Computed values

## La12Ni6Pb (Im-3, cubic), H_i
r²SCAN results
binding energy of a single interstitial H atom: 0.95 eV
V(host + one H atom) − V(host): 2.9 Å³
Δμ_tot of the cell upon incorporation of a single H atom: 0.00 μ_B

## tetragonal gadolinium molybdate, H_i
r²SCAN results
binding energy of a single interstitial H atom: -0.77 eV
V(host + one H atom) − V(host): -10.5 Å³
Δμ_tot of the cell upon incorporation of a single H atom: 1 μ_B

## MnP-type palladium monosilicide (Pnma, orthorhombic), H_i
GGA-PBEsol results
binding energy of a single interstitial H atom: -1.12 eV
V(host + one H atom) − V(host): 4.7 Å³
Δμ_tot of the cell upon incorporation of a single H atom: 0.00 μ_B

## LaZn11 (I4_1/amd, tetragonal), H_i
r²SCAN results
binding energy of a single interstitial H atom: -0.65 eV
V(host + one H atom) − V(host): 4.3 Å³
Δμ_tot of the cell upon incorporation of a single H atom: 0.00 μ_B

## Ge5Pt2 (C2/c, monoclinic), H_i
r²SCAN results
binding energy of a single interstitial H atom: -0.66 eV
V(host + one H atom) − V(host): 7.9 Å³
Δμ_tot of the cell upon incorporation of a single H atom: 0.00 μ_B

## AlNi6Te2 (I4mm, tetragonal), H_i
r²SCAN results
binding energy of a single interstitial H atom: -0.12 eV
V(host + one H atom) − V(host): 1.3 Å³
Δμ_tot of the cell upon incorporation of a single H atom: 0.00 μ_B

## orthorhombic Ag3Sn, H_i
r²SCAN results
binding energy of a single interstitial H atom: -0.92 eV
V(host + one H atom) − V(host): 6.3 Å³
Δμ_tot of the cell upon incorporation of a single H atom: 0.00 μ_B

## ScNi4As2 (P42/mnm), interstitial H
r²SCAN results
binding energy of a single interstitial H atom: -0.12 eV
V(host + one H atom) − V(host): 4.0 Å³
Δμ_tot of the cell upon incorporation of a single H atom: 0.00 μ_B